With r²SCAN, we obtain for AgPtTeO6 (space group C2/c) a per-atom electron population of the occupied Ag(4d) states of 9.5, an occupied Ag 4d band centre relative to the VBM of -2.68 eV, a per-atom electron population of the occupied Pt(5d) states of 7.5, an occupied Pt 5d band centre relative to the VBM of -3.97 eV, a per-atom electron population of the occupied Te(5s) states of 0.8 and an occupied Te 5s band centre relative to the VBM of -10.18 eV.
Calculations on AlInCu₂Pd₂Ti₂ (space group P4̄m2) with r²SCAN yield a colour parameter L* of 70, a colour parameter a* of 4, a b* value of 1 and a CIELAB chroma C* of 4.
Calculations on pyrochlore terbium ruthenate with HSE06 (remark: 4f levels left out) yield a calculated electronic band gap of 1.57 eV.
Calculations on Sc2PdGa (space group Pmma) with r²SCAN yield a dNN(Sc–Pd) of 2.73 Å and a dNN(Sc–Ga) of 2.85 Å.
With r²SCAN, we obtain for Sn₄Ca₄Ba₃ (space group Immm) an elastic modulus c44 of 16.1 GPa, an elastic modulus c55 of 21.7 GPa and an elastic modulus c66 of 30.2 GPa.
Calculations on Hf4MnCo3 (space group Pmmm) with r²SCAN yield a product of resistivity and electron mean free path along the least favourable axis of 22.8 ×10⁻¹⁶ Ω m² and a spin polarisation of the current of 24 %.
Calculations on CrTaSi (space group P6̄2m) with r²SCAN yield a per-atom electron population of the occupied Ta(5d) states of 4.1, a mean energy of the filled tantalum 5d states measured from the Fermi level of -2.91 eV, a per-atom electron population of the occupied Cr(3d) states of 5.4, a mean energy of the filled chromium 3d states measured from the Fermi level of -1.68 eV, a per-atom electron population of the occupied Si(3p) states of 2.9 and a mean energy of the filled silicon 3p states measured from the Fermi level of -3.98 eV.
With r²SCAN, we obtain for GaZn₂O₂N (space group Cmc2₁) a calculated smallest direct gap of 1.57 eV.
Calculations on Ga₄Au₄Sr₃ (space group Immm) with r²SCAN yield a volume-specific absorption cross-section σ_abs/V of a small sphere in H₂O (400–700 nm) of 29 μm²/μm³ and a volume-specific absorption cross-section σ_abs/V of a small sphere in H₂O (700–1350 nm) of 5.0 μm²/μm³.
With r²SCAN, we obtain for AgRh₃Mg₄ (space group R3̄m) a volume-specific absorption cross-section σ_abs/V of a small sphere in H₂O (400–700 nm) of 22 μm²/μm³ and a volume-specific absorption cross-section σ_abs/V of a small sphere in H₂O (700–1350 nm) of 5.3 μm²/μm³.
With r²SCAN+rVV10, we obtain for GaAs (space group P42/mnm) an energy above the convex hull of 94 meV atom⁻¹, an E_coh of 3.39 eV atom⁻¹ and a crystallographic density Dx of 5.06 g/cm³. When GaAs (F-43m) is measured, the density is 5.318 g/cm³ (298 K). When GaAs (zincblende, F-43m) is measured, the cohesive energy is 3.3 eV per atom.
Calculations on YIr6Ge4 (space group P-6m2) with r²SCAN yield a calculated band gap with SOC of 0.00 eV.
With r²SCAN, we obtain for Ba6RhPdAu (space group P-31c) a Drude plasma frequency of 1.92 eV, a Fermi velocity vF (rms) of 3.18 ×10⁵ m/s, a resistivity–mean free path product (ρλ) of 46.5 ×10⁻¹⁶ Ω m², a minimum plasma frequency of 1.86 eV, a max. plasma freq. of 1.94 eV and a resistivity scaling figure of merit ρλ for the best axis of 46.3 ×10⁻¹⁶ Ω m².
Calculations on Sc3MgN (space group Pm-3m) with r²SCAN yield a Sc 3d contribution to N(EF) in states per eV per Sc atom of 1.13 and a N 2p contribution to N(EF) in states per eV per N atom of 0.017.
Calculations on ScCu6Ga6 (space group Immm) with r²SCAN yield a product of resistivity and electron mean free path along the least favourable axis of 16.9 ×10⁻¹⁶ Ω m².
Calculations on La5AgGa4 (space group P4/mmm) with r²SCAN yield a density of electronic states at εF of 0.57 per eV per atom.
Calculations on HfMgY₂ (space group P4/mmm) with r²SCAN (remark: metallic, and in good metals electrons carry most of the heat) yield a bulk-to-shear modulus ratio of 1.55, a speed of sound (longitudinal) of 4.02 km s⁻¹, a transverse elastic wave velocity vt of 2.37 km s⁻¹, a mean sound velocity vm of 2.62 km s⁻¹, a Debye temp. of 259 K and a minimum lattice thermal conductivity of 0.54 W/mK.
With r²SCAN, we obtain for FeTi₃C (space group Cmcm) a per-atom electron population of the occupied Ti(3d) states of 2.9, a mean energy of the filled titanium 3d states measured from the Fermi level of -1.88 eV, a per-atom electron population of the occupied Fe(3d) states of 6.8, a mean energy of the filled iron 3d states measured from the Fermi level of -2.19 eV, a per-atom electron population of the occupied C(2p) states of 3.4 and a mean energy of the filled carbon 2p states measured from the Fermi level of -3.43 eV.
With r²SCAN+rVV10 shifted to the HSE06 gap, we obtain for AgXeF9 (space group I4/m) a direct absorption onset at α = 1 μm⁻¹ of 4.05 eV, a calculated absorption onset energy minus bandgap of 0.48 eV, a direct absorption onset at α = 10 μm⁻¹ of 4.93 eV, a direct optical absorption coefficient α at λ = 589 nm of 0.00 per μm and an ideal solar conversion efficiency of a 0.5 micron thick PV cell without phonon-assisted absorption of 0.2 %.
Calculations on PtY₂Si₃ (space group P6/mmm) with r²SCAN yield a shear modulus μ of 74.1 GPa, a Young's modulus E of 184 GPa, a Poisson's ratio of 0.24, a crystallographic density Dx of 6.49 g/cm³, a K of 111 GPa and an AU of 0.35.
With r²SCAN, we obtain for Zr2GaSn (space group P21/m) a Zr 4d contribution to N(EF) in states per eV per Zr atom of 0.73, a Ga 4s contribution to N(EF) in states per eV per Ga atom of 0.004, a Ga 4p contribution to N(EF) in states per eV per Ga atom of 0.078, a Sn 5s contribution to N(EF) in states per eV per Sn atom of 0.004 and a Sn 5p contribution to N(EF) in states per eV per Sn atom of 0.078.
With r²SCAN, we obtain for TiEuSbO₆ (space group P312) an effective valence band density of states (300 K) of 2.5e+20 per cm³, a separation of the two highest valence bands in the VBM spin channel of 0.01 eV and a magnitude of the VBM offset between spin channels of 0.30 eV.
With r²SCAN+rVV10 shifted to the HSE06 gap, we obtain for HfSr₂Se₄ (space group Pbam) a static index of refraction (electronic only) of 2.52, a high-frequency dielectric constant of 6.35, an index of refraction n for 589 nm light of 2.79, a long-wavelength Δn of 0.125, a birefringence Δn at 589 nm of 0.322 and a direct absorption onset at α = 1 μm⁻¹ of 2.26 eV.
Calculations on Bi₂InLa (space group P4/mmm) with r²SCAN+rVV10 yield a per-atom electron population of the occupied In(5p) states of 1.4, a per-atom electron population of the occupied Bi(6s) states of 1.7, a mean energy of the filled bismuth 6s states measured from the Fermi level of -10.62 eV, a per-atom electron population of the occupied Bi(6p) states of 3.3 and a mean energy of the filled bismuth 6p states measured from the Fermi level of -2.20 eV.